DFT results

PET-OMat-S (machine-learned potential) gives VTiN (No. 123) a formation energy per atom of -1.09 eV/atom.

DFT (PBEsol) gives SnCdTe2 (No. 166) a formation energy per atom of -0.28 eV/atom.

DFT (LDA) predicts that PdPt4La (No. 216) has a formation energy per atom of -0.64 eV/atom.

r2SCAN+rVV10 predicts that Zn3Ni2IrZr3 (No. 189) has a formation energy per atom of -0.49 eV/atom.

DFT (LDA) gives SnCdAu2Te4 (No. 121) (remark: doubtful: it includes the strain energy of another functional's geometry) a formation energy per atom of -0.08 eV/atom.

TM predicts that Li3Rh6SiGe2 (Immm) (remark: doubtful: the cell isn't fully relaxed) has a formation energy per atom of -0.75 eV/atom.

vdW-DF2 gives Na3ScY2O6 (No. 12) (remark: doubtful: it includes the strain energy of another functional's geometry) a formation energy per atom of -3.19 eV/atom.

PBEsol+D3(BJ) predicts that ordered Mg0.5Hg0.5SnP2 (No. 82) has a formation energy per atom of -0.10 eV/atom.

r2SCAN+SOC predicts that Sc4P3S (Cmmm) has a formation energy per atom of -1.88 eV/atom.

DFT (LDA) gives ZrHf2S3Se3 (No. 156) a formation energy per atom of -1.52 eV/atom.

optB86b-vdW gives ordered Ta0.25Nb0.75VAl (No. 25) (remark: doubtful: it includes the strain energy of another functional's geometry) a formation energy per atom of -0.19 eV/atom.

SevenNet-l3i5 (machine-learned potential) gives Zn4CuIr2 (No. 65) a formation energy per atom of -0.26 eV/atom.

DFT (r2SCAN) gives NaC2S2 (No. 12) a formation energy per atom of -0.20 eV/atom.

hybrid DFT (HSE06) predicts that Zr2Te (No. 164) has a formation energy per atom of -0.59 eV/atom.

DFT (PBEsol) predicts that NbBiO4 (No. 88) has a formation energy per atom of -2.16 eV/atom.

DFT (r2SCAN) gives ordered Mg0.5Zn0.5PbBr4 (No. 12) (remark: doubtful: it includes the strain energy of another functional's geometry) a formation energy per atom of -1.29 eV/atom.

r2SCAN+rVV10+SOC predicts that Au5LaF8 (No. 119) (remark: doubtful: it includes the strain energy of another functional's geometry) has a formation energy per atom of -1.58 eV/atom.

MS-B86bl gives RhPt2NiAl4 (Cmmm) (remark: doubtful: it includes the strain energy of another functional's geometry) a formation energy per atom of -0.97 eV/atom.

RPA@r2SCAN predicts that wurtzite GaSb (P63mc) has a formation energy per atom of -0.22 eV/atom. Measurements on GaSb (F-43m) find a formation enthalpy of -41.8 kJ/mol (298 K).

hybrid DFT (HSE06) gives ordered Mg0.5Hg0.5SnAs2 (No. 82) a formation energy per atom of -0.24 eV/atom.

MACE-MPA-0 (machine-learned potential) predicts that SnPd7 (No. 225) has a formation energy per atom of -0.25 eV/atom.

DFT (r2SCAN) gives AuCa2O2Br (No. 166) a formation energy per atom of -2.28 eV/atom.

DFT (LDA) gives Ti6PdAu (Pm-3) a formation energy per atom of -0.42 eV/atom.

DFT (r2SCAN) predicts that Ni2ZrMg (No. 38) has a formation energy per atom of -0.24 eV/atom.